First-principles data

Task: estimate the r2SCAN+rVV10 result for RuCp2 adsorbed on bare rutile GeO2(110) (coverage 0.93 × 10¹⁴ cm⁻², molecular state).
Answer: sum of the net atomic Bader charges over the adsorbate 0.36 e and adsorption-induced vacuum level shift -2.40 eV

Q: What does LAK on r2SCAN geometries give for an O atom (bonded to 2 In and 2 Ga; 2.54 Å from the defect) at an O vacancy holding one H (charge -1; as H on metal; the missing O was bonded to 2 In and 2 Ga; nearest metals In at 1.6 Å, In at 2.0 Å, Ga at 2.2 Å, Ga at 3.0 Å and Ga at 3.3 Å) in amorphous In-Ga oxide (In:Ga = 2:1) (remark: such values missed their lab check; a learned potential made the glass; it may ionize in a larger cell; metals trap two of the electrons, and in HSE06 such forms are almost never as stable as charge +1; includes a lasting rearrangement of the glass)?
A: The ¹⁷O NMR quadrupolar coupling parameter C_Q is 1.19 MHz.

Task: estimate the r²SCAN result for Pt on Si's site next to interstitial F in diamond cubic Si (Fd-3m) (net spin 1 μB at charge 0 and 0 μB at charge -1, in a metastable form at charge 0) (remark: such values missed their lab check).
Answer: luminescence band width at 0 K for capture of an electron by the defect with charge 0 0.11 eV and emission bandwidth at 0 K for hole capture by a center of charge -1 0.08 eV

Task: estimate the optB88-vdW on rev-vdW-DF2 geometries result for an ordered monolayer of the amine C8H19N (R-NH2 → RNH2*, R = octyl) on bare Ni(111) (3.85 molecules per nm², 1 per cell) (remark: not checked against measurements; noisy by about 0.05 eV).
Answer: WF of the uncoated surface 5.39 eV

Task: estimate the optB86b-vdW result for HfSSe/HfSe2 heterobilayer (top/bottom) in AbC/AcB stacking, upper layer S-Hf-Se bottom to top (registry given bottom first, anions in caps, strained to a shared lattice constant a) (remark: not checked against measurements).
Answer: electrostatic potential jump from the vacuum below to the vacuum above 33.7 mV, frequency of the shearing vibration between rigid layers 11.8 1/cm and out-of-plane rigid-layer mode frequency 27.3 1/cm

Task: estimate the ωB97M-V//r2SCAN+rVV10 result for the etch step (*O)3Si(OH) + HF(g) + NH3(g) → (*O)2SiF(OH) + *OH + NH3(g) (HF breaking the Si-O back bond, with NH3 as the proton's relay) on α-cristobalite SiO2(101) with 4.9 single Si-OH groups per nm² (1.63 nm² slab cell) (remark: not checked against measurements; a better way to the gas may need less; the product is barely a minimum).
Answer: desorption energy of the gaseous reaction product 0.59 eV

Q: What does binary-encounter-Bethe (BEB) theory on G0W0 levels//ωB97X-D3(BJ) give for gaseous MeNH2 (name: methylamine) (remark: not checked against measurements)?
A: The total electron ionization cross section at 70 eV is 6.01 Å², the total electron ionization cross section at 100 eV is 5.89 Å², the total electron ionization cross section at 200 eV is 4.71 Å², the total electron ionization cross section at 500 eV is 2.77 Å² and the total electron ionization cross section at 1000 eV is 1.68 Å².

Task: estimate the ωB97M-V//ωB97X-D3(BJ) result for the gas-phase dissociative ionization e⁻ + Cr(CO)5(SMe2) → Cr(CO)5 + Me2S⁺ + 2 e⁻ (remark: not checked against measurements).
Answer: 0 K thermochemical threshold energy 9.89 eV

Q: What does rev-vdW-DF2 give for HCOOH* → HCOO* + H* on Mo(110) already carrying 1.7 × 10¹⁴ C6H6/cm² (slab cell with a surface area of 1.75 nm²)?
A: The d(O–H) at the transition state for the bond being cleaved is 1.26 angstrom, the transition-state imaginary-mode wavenumber with immobile slab atoms, sign dropped is 1317 1/cm, the net Bader charge of the adsorbate at the transition state is -1.25 e and the zero-point energy correction to the forward activation energy is -0.18 eV.

Q: What does r2SCAN+rVV10 give for a C atom (bonded to H and 2 C, and to Si of the surface; one of 2 alike) of intact adsorbed CpH on bare NiSi(010), in the setting Pnma, whose b is the shortest axis (coverage 0.89 per nm²) (remark: the thin slab distorts; the surface is metastable, as it has a lower form)?
A: The bond length d(C-H) is 1.09 angstrom, the smallest bonded C–C distance is 1.52 angstrom, the longest C–C bond length is 1.53 angstrom, the d(C–Si_surf) is 1.91 angstrom and the height h above the top non-H atom of the adsorbate-free slab is 1.9 angstrom.

Task: estimate the RPBE//r2SCAN+rVV10 result for the removal of one surface atom as Ta(g) on initially bare cubic TaN(100), after replacing 5.2 N per nm² by 3 F each (0.77 nm² cell) (remark: not checked against measurements; a rebuilt layer, which a real surface needn't reach; an upper bound; r2SCAN+rVV10's magnetism here may be an artefact; the slab may be too thin; the starting surface has a lower form).
Answer: ΔE_rem (minimum over sites found, any ligands supplied by the surface) 7.91 eV

Q: What does r²SCAN give for an H atom (neighbours Ga at 1.65 Å (which has 4 O), Ga at 2.10 Å (4 O); nearest O at 2.48 and 2.55 Å) at an O vacancy holding one H (charge +1; as H on metal; the missing O was bonded to 3 Ga; nearest metals Ga at 1.9 Å, Ga at 2.1 Å, Ga at 2.1 Å, Ga at 3.0 Å and Ga at 3.2 Å) in amorphous Ga2O3 (remark: such values missed their lab check, which had only other elements; a learned potential made the glass)?
A: The ²H C_Q is 0.056 MHz and the electric-field-gradient (EFG) asymmetry η is 0.34.

Task: estimate the r²SCAN result for O at a vacancy of Al near Al on Zr's site in Zr4Al3 (P6/mmm) (replacing one 2d Zr atom) (remark: not checked against measurements).
Answer: formation energy relative to that of interstitial O next to a vacancy of Zr, vacancy on the 2d Zr site -0.40 eV

Q: What does PBEsol on r2SCAN geometries give for Zr diffusion via vacancies in purple plague (AuAl2) (Fm-3m) (occupying the Al lattice site, associated with a missing Al atom) (remark: not checked against measurements; activation energies built on it missed their lab check)?
A: The migration barrier in all three dimensions is 0.90 eV and the highest saddle-point energy for solute jumps, relative to the most stable solute–vacancy pair is 0.63 eV.

Task: estimate the binary-encounter-Bethe (BEB) theory on G0W0 levels//ωB97X-D3(BJ) result for gaseous TeHMe (name: hydrido(methyl)tellurium) (remark: not checked against measurements).
Answer: total electron ionization cross section at 10 eV 0.645 Å², total electron ionization cross section at 12 eV 1.44 Å², total electron ionization cross section at 15 eV 2.86 Å², total electron ionization cross section at 20 eV 5.14 Å², total electron ionization cross section at 30 eV 7.88 Å² and total electron ionization cross section at 50 eV 9.43 Å²

Task: estimate the r2SCAN with a full core hole result for an O atom (of a hydroxyl; neighbours Ga at 1.86 Å (which has 4 O), Ga at 2.04 Å (5 O); H at 1.007 Å; 1.01 Å from the defect) at interstitial H (charge +1; as a hydroxyl; nearest metals Ga at 2.3 Å, Ga at 2.5 Å, Zn at 2.6 Å, Ga at 2.6 Å and Zn at 3.1 Å) in amorphous Ga-Zn oxide (Ga:Zn = 5:1) (1 eV broadening, energy scale calibrated to ZnO's measured peak) (remark: such values missed their lab check; a learned potential made the glass).
Answer: O K-edge absorption onset at a cross section of 0.25 Mb 533.30 eV, O K-edge XAS intensity-weighted average energy (IWAE, 528–548 eV) 540.12 eV, O K-edge XAS peak position (1st of 4 peaks) 534.4 eV, absorption peak position E_peak at the O K edge (peak 2 of 4) 537.3 eV, O K-edge XANES peak position (peak 3 of 4) 540.4 eV and O K-edge XAS peak position (4th of 4 peaks) 545.1 eV

Q: What does RPBE ΔSCF on r2SCAN+rVV10 geometries give for a Cl atom (bonded to Mo, and to Pd of the surface; one of 2 alike) of intact adsorbed MoO2Cl2 on pristine Pd(111) (adsorbed at an areal density of 0.95/nm²) (remark: not checked against measurements; at best metastable, as a reacted form is lower)?
A: The Cl 2p3/2 BE shift (after adding the work function of the surface without adsorbates, reference: Cl attached to Mo in MoO2Cl2 vapor) is -3.12 eV.

Task: estimate the HSE06 on r2SCAN geometries result for an O atom (neighbours In at 2.04 Å (which has 5 O), In at 2.10 Å (6 O), In at 2.34 Å (4 O); 1.99 Å from the defect) at an O vacancy holding one H (charge -1; as H on metal; the missing O was bonded to 3 In and 1 Ga; nearest metals Ga at 2.0 Å, In at 2.3 Å, In at 2.3 Å, In at 2.4 Å and Ga at 2.8 Å) in In-Ga-Zn oxide (amorphous, 2:3:1 metal atomic ratio) (remark: such values missed their lab check; a learned potential made the glass; it may ionize in a larger cell; metals trap two of the electrons, and in HSE06 such forms are almost never as stable as charge +1; includes a lasting rearrangement of the glass).
Answer: ¹⁷O NMR quadrupolar coupling parameter C_Q -4.72 MHz and electric-field-gradient (EFG) asymmetry η 0.43

Task: estimate the r2SCAN+rVV10 result for the removal of one surface atom as WF5(g) on W(110) with 10.6 × 10¹⁴ F atoms/cm² adsorbed onto its 0.5 ML (2×1) phase of threefold-hollow O (1.13 nm² slab cell) (remark: not checked against measurements; a rebuilt layer, which a real surface needn't reach; an upper bound).
Answer: ΔE_rem (minimum over sites found, any ligands supplied by the surface) 2.32 eV

Q: What does r²SCAN give for an extra Y atom in amorphous La2O3 (charge +3, mean over cells) (remark: a learned potential made the glass; a saddle is unconfirmed)?
A: The Y Bader charge, transition-state configuration of migration is 2.10 e, the transition-state total magnetic moment for migration is 0.0 μB, the distance between Y and the closest neighboring atom in the activated state of migration is 2.10 angstrom and the deformation energy of the glass at the diffusion transition state is 6.94 eV.

Task: estimate the r2SCAN on r2SCAN+rVV10 geometries result for a free-standing (-111) film of 6 cation layers cut from monoclinic (P21/c) HfO2 (with 2 H2O taken up on each face, doped with 1 La for Hf and 1 interstitial H per 44 Å² cell, dopants in the outermost cation layer) (remark: the same calculation in r2SCAN+rVV10 missed its lab check).
Answer: segregation energy, E(La at site) − E(La at slab centre) -1.746 eV per La

Q: What does RPBE//r2SCAN+rVV10 give for rearranged fluorinated m-HfO2(-111) with surface F, after HF adsorption to a coverage of 3.1 nm⁻² (1.31 nm² slab cell) (remark: a rebuilt layer, which a real surface needn't reach)?
A: The E_vac(modified) − E_vac(unmodified), each relative to the potential deep in the slab is -0.87 eV.

Task: estimate the r2SCAN molecular dynamics result for the recoil ejection of MgF from the surface of MgO(100) slab, bare before O was replaced by 2 F at 5.7 per nm² (MgF (bridging ligands included) given a 16.85 eV kick normal to and out of the surface, 1 Mg-O, 3 Mg-F and 2 F-Mg bonds to the surface, Mg lying 0.16 Å below the top atom, 1.41 nm² lateral cell, 0 K, one MD run).
Answer: displacement of the most displaced slab atom as the departing MgF clears the surface 3.16 angstrom

Q: What does rev-vdW-DF2//r2SCAN+rVV10 give for the reaction O-AlEt2* + O3 → O-AlEt(CH2CH2-OOOH)* (oxidant's insertion; following O-H* + AlEt3 → O-AlEt2* + C2H6; the grafted Al is bonded to one O and one OH of the surface) on hydroxylated α-Al2O3(0001) with 15.3 bridging OH/nm² (in-plane supercell area 1.37 nm²) (remark: not checked against measurements; its electronic state is in doubt)?
A: The reactant adsorption energy (negative if bound) is -0.58 eV.